Rb2MgO2 (Ibam) by r2SCAN meta-GGA -> m_e* 0.37 m_e
Cs2B12Br12 (R-3) by r2SCAN+rVV10 -> m_e* 0.62 m_e
Cs3PmSb2O6 (P-3m1, no. 164) by r2SCAN meta-GGA -> m_e* 1.60 m_e
Fr2P3 (Fmmm) by r2SCAN+rVV10 -> m_e* 0.53 m_e
ZnCrSF5 (P1, no. 1) by r2SCAN+U -> m_e* 14.00 m_e
Lu3Mg2VS8 (R-3m) by r2SCAN meta-GGA -> m_e* 2.90 m_e
K2HgF4 (Fdd2, no. 43) by r2SCAN meta-GGA -> m_e* 0.70 m_e
K2HgZn2H6 (P-1, no. 2) by r2SCAN meta-GGA -> m_e* 0.52 m_e
C15H15N3S (P-1, no. 2) by r2SCAN+rVV10 -> m_e* 2.50 m_e
FePO4 (I-4, no. 82) by r2SCAN+U -> m_e* 16.00 m_e
MgO (R-3m, no. 166) by r2SCAN meta-GGA -> m_e* 0.49 m_e
Rh3InSnS2 (R-3m, no. 166) by r2SCAN meta-GGA -> m_e* 1.10 m_e
Sr4(CN2)N2 (Pnma) by r2SCAN meta-GGA -> m_e* 0.48 m_e
Sr4GeTeBr2 (P2/m, no. 10) by r2SCAN+rVV10 -> m_e* 0.40 m_e
Li4CoPdO6 (C2) by r2SCAN+U -> m_e* 18.00 m_e
BaSnO3 (R-3m, no. 166) by r2SCAN meta-GGA -> m_e* 0.34 m_e; vs experiment: BaSnO3 (cubic perovskite, Pm-3m): electron mass 0.36 m_e (film, 7.6e+20 carriers per cm³, heavily n-type doped, nonparabolic band)
Sr2GeSe2S2 (P21/m) by r2SCAN+rVV10 -> m_e* 0.69 m_e
PtC10N2H8Cl4 (P-1) by r2SCAN+rVV10 -> m_e* 1.80 m_e
La4MnOS6 (P6_3mc, no. 186) by r2SCAN meta-GGA -> m_e* 3.30 m_e
NaAgMoBr6 (P-31c, no. 163) by r2SCAN+U+rVV10 -> m_e* 1.40 m_e
C6H8N2O6 (C2/c, no. 15) by r2SCAN+rVV10 -> m_e* 5.30 m_e
CdAu2F12 (C2/c) by r2SCAN meta-GGA -> m_e* 7.50 m_e
LiCaSb (Pnma, no. 62) by r2SCAN meta-GGA -> m_e* 0.51 m_e
K2ZnSiSe4 (Fddd) by r2SCAN+rVV10 -> m_e* 0.65 m_e
K2CoCl2F4 (C2/m, no. 12) by r2SCAN+U -> m_e* 4.30 m_e
K2CaMgAs2 (P-4m2, no. 115) by r2SCAN+rVV10 -> m_e* 0.21 m_e
CsRb2NbTe4 (I-42m, no. 121) by r2SCAN+rVV10 -> m_e* 0.91 m_e
RbTiCl4 (C2/c) by r2SCAN+U+rVV10 -> m_e* 5.30 m_e
C12H18N2O2 (C2/c) by r2SCAN+rVV10 -> m_e* 12.00 m_e
CsAgRuCl6 (C2) by r2SCAN+rVV10 -> m_e* 23.00 m_e
MnPt2Se6 (C2/m, no. 12) by r2SCAN+rVV10 -> m_e* 0.80 m_e
Pb2HgO2Br2 (C2/m, no. 12) by r2SCAN+rVV10 -> m_e* 0.53 m_e